Simulation summary

SOGGA run on Ti2IrAl3 in P63/mmc, neutral Ir-on-Ti antisite, 36-atom cell, from the pure elements finished: formation energy = -0.18 eV
r2SCAN+SOC run on Sc5GaTe4 in I4/m, neutral Te vacancy, 30-atom cell, from the pure elements (remark: doubtful: it includes the strain energy of another functional's geometry) finished: formation energy = 3.91 eV
r2SCAN+rVV10 run on strontium tantalum titanium oxide (Sr₄TaTi₃O₁₂) in Im3̄m, neutral Ti monovacancy (VTi), 40-site supercell, all Δμ = 0 relative to the elemental phases (remark: doubtful: it includes the strain energy of another functional's geometry) finished: formation energy = 11.27 eV
PBEsol run on Ba2PtSi in R3m, neutral Pt-on-Si antisite, 28-atom cell, from the pure elements finished: formation energy = 0.24 eV
r²SCAN run on intermetallic Ta₂CrPd₉ in P4/mmm, neutral Cr on the Ta site (CrTa), 24-site supercell, all Δμ = 0 relative to the elemental phases finished: formation energy = 0.85 eV
HSE06 run on MgPbSn2Te4 in P2/m, neutral Pb-on-Te antisite (next to 1 Mg, 2 Pb and 3 Sn), 32-atom cell, from the pure elements (remark: doubtful: it includes the strain energy of another functional's geometry) finished: formation energy = 2.00 eV
r²SCAN run on platinum zinc antimonide (Pt₆ZnSb) in P4/mmm, neutral C interstitial (Cᵢ), 32-site supercell, all Δμ = 0 relative to the elemental phases finished: formation energy = 2.49 eV
PET-OMAD-S (machine-learned potential) run on TiSn₃S₇Se in R3m, neutral S monovacancy (VS) (site 2 of 3), 24-site supercell, all Δμ = 0 relative to the elemental phases (remark: doubtful) finished: formation energy = 1.14 eV
PET-OMat-S (machine-learned potential) run on intermetallic Mo₂NiAl₅ in P4/mmm, neutral Ni on the Al site (NiAl) (next to 8 Al and 4 Mo), 32-site supercell, all Δμ = 0 relative to the elemental phases finished: formation energy = 0.80 eV
PET-OMat-S (machine-learned potential) run on intermetallic La₅ZnPb₃ in P6₃/mcm, neutral Pb on the Zn site (PbZn), 36-site supercell, all Δμ = 0 relative to the elemental phases finished: formation energy = -0.47 eV
HSE06 run on indium aluminum arsenide (InAl₅As₆) in C2, neutral As interstitial (Asᵢ), 48-site supercell, all Δμ = 0 relative to the elemental phases finished: formation energy = 3.24 eV
MS0 run on CaH₂F₄ in Fddd, neutral F monovacancy (VF), 28-site supercell, all Δμ = 0 relative to the elemental phases (remark: doubtful: it includes the strain energy of another functional's geometry) finished: formation energy = 6.10 eV
PBEsol run on Hf₆TiC₅N₂ in Cm, neutral N monovacancy (VN) (next to 3 Hf and 3 Ti), 42-site supercell, all Δμ = 0 relative to the elemental phases finished: formation energy = 2.60 eV
PET-MAD-S 1.6 (machine-learned potential) run on intermetallic ZrPt₆Cu in P4/mmm, neutral Pt on the Zr site (PtZr), 32-site supercell, all Δμ = 0 relative to the elemental phases finished: formation energy = 4.89 eV
SCAN+rVV10 run on titanium rhodium phosphide (TiRhP) in P31m, neutral Rh on the Ti site (RhTi), 27-site supercell, all Δμ = 0 relative to the elemental phases (remark: doubtful: it includes the strain energy of another functional's geometry) finished: formation energy = 2.00 eV
MS-B86bl run on Ba₂CuPoO₆ in Fm3̄m, neutral Po monovacancy (VPo), 40-site supercell, all Δμ = 0 relative to the elemental phases (remark: doubtful: it includes the strain energy of another functional's geometry) finished: formation energy = 6.67 eV
PBEsol run on ZrPd₃Ge₃Si in Pm, neutral Si on the Ge site (SiGe) (next to 4 Ge, 5 Pd and 1 Zr), 32-site supercell, all Δμ = 0 relative to the elemental phases finished: formation energy = -0.16 eV
MACE-MPA-0 (machine-learned potential) run on stishovite (SiO₂), neutral O monovacancy (VO), O-rich limit, 24-atom supercell finished: formation energy = 7.53 eV
MACE-MPA-0 (machine-learned potential) run on WV3Se8, neutral Se vacancy (site 3 of 4) in a sheet, 36-atom cell, from the pure elements finished: formation energy = 2.02 eV
HSE06 run on intermetallic CuIn₂Sn₂ in C2/c, neutral Cu monovacancy (VCu), 30-site supercell, all Δμ = 0 relative to the elemental phases (remark: doubtful: it includes the strain energy of another functional's geometry) finished: formation energy = 0.42 eV
HSE06 run on calcium lanthanum iron oxide (Ca₂LaFeO₆) in R3̄, neutral Ca on the La site (CaLa), 40-site supercell, all Δμ = 0 relative to the elemental phases (remark: not the ground state; doubtful: it includes the strain energy of another functional's geometry) finished: formation energy = 3.85 eV
HSE06 run on titanium platinum silicide (Ti₃Pt₄Si₄) in C2/m, neutral Pt on the Ti site (PtTi) (13-fold site), 33-site supercell, all Δμ = 0 relative to the elemental phases (remark: doubtful: it includes the strain energy of another functional's geometry) finished: formation energy = 1.67 eV
r²SCAN run on In₅Ga₂As₃Sb₄ in Cm, neutral Sb on the In site (SbIn) (site 5 of 5), 42-site supercell, all Δμ = 0 relative to the elemental phases finished: formation energy = 1.61 eV
PBEsol run on scandium zinc germanide (ScZn₂Ge) in P4/mmm, neutral H interstitial (Hᵢ), 32-site supercell, all Δμ = 0 relative to the elemental phases (remark: doubtful) finished: formation energy = 0.18 eV
MACE-MPA-0 (machine-learned potential) run on intermetallic TaNb₂MoCo₁₂ in I4mm, neutral Co monovacancy (VCo) (site 2 of 4), 32-site supercell, all Δμ = 0 relative to the elemental phases finished: formation energy = 1.85 eV
mBEEF run on ScZrIrAg in F-43m, neutral Ag-on-Zr antisite, 32-atom cell, from the pure elements finished: formation energy = 0.74 eV
BEEF-vdW run on SrPbCdO₂Cl₂ in Cm, neutral Pb on the Cd site (PbCd), 28-site supercell, all Δμ = 0 relative to the elemental phases (remark: doubtful: it includes the strain energy of another functional's geometry) finished: formation energy = 0.79 eV
MACE-MPA-0 (machine-learned potential) run on TaW2S4Se2 in Cm, neutral S vacancy (site 2 of 4), 27-atom cell, from the pure elements (remark: doubtful: it includes the strain energy of another functional's geometry) finished: formation energy = 2.61 eV
SevenNet-0 (machine-learned potential) run on intermetallic Sr₃PtSn₃ in P1̄, neutral Sr monovacancy (VSr) (15-fold site), 28-site supercell, all Δμ = 0 relative to the elemental phases finished: formation energy = 2.24 eV
PET-OMat-S (machine-learned potential) run on magnesium rhodium zinc germanide (MgRh₄Zn₂Ge) in P4/mmm, neutral Ge monovacancy (VGe), 32-site supercell, all Δμ = 0 relative to the elemental phases finished: formation energy = 3.59 eV
PET-MAD-S 1.6 (machine-learned potential) run on intermetallic MgPd₅Ga₂ in I4/mmm, neutral Pd monovacancy (VPd) (next to 4 Ga, 2 Mg and 6 Pd), 32-site supercell, all Δμ = 0 relative to the elemental phases finished: formation energy = 1.34 eV
AM05 run on titanium niobium germanide (Ti₂NbGe₂) in P4/mbm, neutral Ge monovacancy (VGe), 40-site supercell, all Δμ = 0 relative to the elemental phases (remark: doubtful: it includes the strain energy of another functional's geometry) finished: formation energy = 3.52 eV